Calculated properties

We ran rev-vdW-DF2 on a single Ta adatom on β-Si3N4(10-10) with 4.5 NH2 and 4.5 NH per nm² (adsorbed without reacting with the surface) (remark: the same calculation in r2SCAN+rVV10 missed its lab check) and found that its energy released on adsorbing a free atom from vacuum (positive if exothermic) is 1.82 eV.